First-principles data

crystal & space group & method & remark & formation energy per atom [eV per atom] \\
\hline
tetragonal Ca2Y4PtAu5 & I4/mmm & revTPSS & doubtful: it includes the strain energy of another functional's geometry & -0.8 \\